- NaCl-type thorium mononitride, N-site Br (BrN), substitution level 1/16: PBEsol density of states within about 0.4 eV of the Fermi energy 0.425 states/eV per atom
- tantalum hemicarbide (Ta2C) (space group Fd-3m), (0 0 1) surface plane, 6.6-Å-thick slab: optB88-vdW (remark: doubtful: it includes the strain energy of another functional's geometry) surface energy σ 2.59 J m-2
- SnAgLi2 (space group F-43m), Ag-site Mg (MgAg), substitution level 1/8: PW91 density of states within about 0.4 eV of the Fermi energy 0.247 states/eV per atom
- AlGa3As3Sb (space group Cm): MACE-MPA-0 (machine-learned potential) lowest optical phonon frequency at Γ (imaginary shown as negative) 53.20 cm-1